Computed values

r2SCAN meta-GGA run on orthorhombic Sc3RuGa2Al2Zn in Amm2, no. 38 finished: density of states within about 0.4 eV of the Fermi level = 0.629 states/eV per atom, shear modulus (Hill average) = 55.81 GPa, Young's modulus (Hill average) = 141.7 GPa, energy of mixing from Sc3RuGa2Al3 and Sc3RuGa2Zn3 in the P-62m structure = 0.496 meV/atom, Poisson's ratio (Hill average) = 0.269, longitudinal speed of sound in a polycrystal = 5.819 km/s
OFR2 run on NiSeS, N_S in a sheet, N doping level: 12.5% (remark: doubtful) finished: work function = 5.00 eV
DFT (PBEsol) run on monoclinic Bi3Te2Se2 in C2/m, no. 12, Br_Se, Br doping level: 25% finished: density of states within about 0.4 eV of the Fermi level = 0.422 states/eV per atom
r2SCAN meta-GGA run on black zinc diphosphide, Hg_Zn (site 2 of 2), 1-in-16 replacement finished: lattice constant a = 8.849 Å, lattice constant b = 7.277 Å, lattice constant c = 7.562 Å, mean distance from the doped site to its 4 nearest neighbours = 2.533 Å, change in volume per atom = 0.987 %
r2SCAN+SOC run on tetragonal Ti5In4Al(101) slab in P4/mmm, no. 123, 8.7 Å slab finished: density of states within about 0.2 eV of the Fermi level = 0.854 states/eV per atom
HSE06 hybrid DFT run on tetragonal Ca4AgAuCu8As6 in I-42m, no. 121 (remark: doubtful: it includes the strain energy of another functional's geometry) finished: energy of mixing from Ca2AgCu4As3 and Ca2AuCu4As3 in the P-4m2 structure = -0.458 meV/atom
r2SCAN+SOC run on orthorhombic HfZr2Rh3 in Immm, no. 71 finished: density of states within about 0.2 eV of the Fermi level = 0.430 states/eV per atom
MS-PBEl run on monoclinic Ca2La2Ru in P2/m, no. 10, Ir_Ru, 1-in-6 replacement finished: density of states within about 0.4 eV of the Fermi level = 0.925 states/eV per atom
PBEsol+SOC run on tetragonal CeRuAsO(101) slab in P4/nmm, no. 129, 7.2 Å slab finished: density of states within about 0.2 eV of the Fermi level = 1.759 states/eV per atom, largest spin moment on one atom = 0.427 μB, largest orbital moment on one atom, in size = 0.661 μB
SOGGA11 run on monoclinic Cs2PtP2 in C2/c, no. 15, C_P, 1-in-12 replacement (remark: doubtful: it includes the strain energy of another functional's geometry) finished: substitution energy = 3.39 eV
r2SCAN+rVV10 run on post-perovskite NaCoF3(110) slab, 5.7 Å slab finished: theoretical band gap = 1.71 eV
optB86b-vdW+U run on monoclinic PbMn2Br6 in C2/m, no. 12 finished: largest spin moment on one atom = 4.604 μB